Simulation summary

* GaP, V(Ga)–Si(Ga) complex, charge -2, atom: P with 3 Ga at 2.31 to 2.32 Å, 2.1 Å from the defect: PBEsol ΔSCF on r2SCAN geometries (remark: such values missed their lab check, which had only other elements; one k-point can split like atoms by about 0.3 eV) ΔE_B(P 2p) relative to the perfect crystal -1.30 eV
* HfSiO4 [No. 141], P(Si), charge -1, atom: P with 3 O at 1.57 to 1.59 Å and 1 Si at 2.31 Å, part of the defect: HSE06 ΔSCF on r2SCAN geometries (remark: such values missed their lab check, which had only other elements) P 2p BE shift referenced to the phosphorus-on-silicon defect with charge +1 -2.77 eV
* 2H-MoS2 [P63/mmc], P on S's site next to Re on Mo's site, 2H polytype, at the measured lattice, charge 0, atom: P with 1 Re at 2.42 Å, 2 Mo at 2.44 Å and 2 S at 3.13 Å, part of the defect: PBEsol ΔSCF on r2SCAN geometries (remark: such values missed their lab check, which had only other elements) P 2p BE shift referenced to the phosphorus-on-sulfur defect with charge -1 0.65 eV
* zinc-blende InP [F-43m], Be on In's site next to P on In's site, charge -1, atom: P with 4 P at 2.29 to 2.85 Å, part of the defect: PBEsol ΔSCF on r2SCAN geometries (remark: such values missed their lab check, which had only other elements; one k-point can split like atoms by about 0.3 eV) ΔE_B(P 2p) relative to the perfect crystal 1.20 eV
* ZrSiO4 [I41/amd], P on Si's site next to a vacancy of Zr, charge -3, atom: P with 4 O at 1.50 to 1.58 Å, part of the defect: HSE06 ΔSCF on r2SCAN geometries (remark: such values missed their lab check, which had only other elements) P 2p BE shift referenced to the phosphorus-on-silicon defect with charge +1 -1.65 eV
* 4H-SiC [No. 186], P(Si)–Cl(C) complex, 4H polytype, charge 0, on the C site with 4 Si at 1.88 to 1.90 Å and the Si site with 4 C at 1.89 to 1.90 Å, atom: P with 3 C at 1.81 Å and 3 Si at 2.47 Å, part of the defect: r2SCAN ΔSCF (remark: such values missed their lab check, which had only other elements) P 2p BE shift referenced to the phosphorus-on-silicon defect with charge +1 -2.00 eV, initial-state term of ΔE_B(P 2p) (reference: P on the Si site, defect charge +1) -1.75 eV, final-state contribution to the P 2p core-level shift relative to P on the Si site in charge state +1 -0.25 eV
* Al2O3 on the In-terminated InP(001) surface, P atom (bonded to 1 P at 2.36 Å and 3 In at 2.46 to 2.57 Å; bonded to the added P; 2.2 Å into the InP from the interface) at P on In's site (charge 0; 0.4 Å into the InP from the interface) in a stack: PBEsol ΔSCF on HSE06 geometries (remark: atoms' shifts narrowly missed their lab check; one small model of the interface; this charge may be bound only by the small cell) P 2p XPS chemical shift relative to the average binding energy inside defect-free InP -0.04 eV, initial-state P 2p CLS vs. the mean line of the defect-free InP interior -0.13 eV, final-state contribution to the P 2p binding-energy shift relative to the mean line inside defect-free InP 0.09 eV